HSE06 predicts that the boron-chlorine pair (B_C–Cl_C) in 4H-carborundum (4H polytype, charge -1, spin 1/2, on the hexagonal site of C and the quasi-cubic site of C, about C1 symmetry, nucleus: Si with 4 C at 1.88 to 1.90 Å and 1 Si at 2.65 Å, 2.65 Å from the atom with the most spin) (remark: rough, as it's sensitive to the k-mesh; the isotropic part lacks core polarization) has an eigenvalue of A(²⁹Si) closest to zero of -26.7 MHz, a ²⁹Si hyperfine parameter A_2 (principal values ordered by magnitude) of -26.8 MHz and a ²⁹Si HF tensor principal value A_ii (largest in magnitude) of -30.3 MHz. HSE06 predicts that the selenium-fluorine pair (Se_Si–F_i) in elemental silicon (charge 0, spin 1/2, about Cs symmetry, nucleus: Si with 4 Si at 2.36 to 2.37 Å, 5.83 Å from the atom with the most spin, mean of 6 alike) (remark: probably depends on the cell's size; sensitive to the k-mesh; the isotropic part lacks core polarization) has an eigenvalue of A(²⁹Si) closest to zero of -20.0 MHz, a ²⁹Si hyperfine parameter A_2 (principal values ordered by magnitude) of -20.1 MHz and a ²⁹Si HF tensor principal value A_ii (largest in magnitude) of -20.8 MHz. HSE06 predicts that the titanium-vacancy pair (Ti_Hf–v_Hf) in hafnium(IV) silicate (I41/amd, no. 141) (charge -1, spin 1/2, about C1 symmetry, nucleus: Si with 4 O at 1.58 to 1.66 Å, 3.21 Å from the atom with the most spin) (remark: this charge is never the stable one; the isotropic part lacks core polarization) has an eigenvalue of A(²⁹Si) closest to zero of 0.41 MHz, a ²⁹Si hyperfine parameter A_2 (principal values ordered by magnitude) of 1.43 MHz and a ²⁹Si HF tensor principal value A_ii (largest in magnitude) of 1.59 MHz.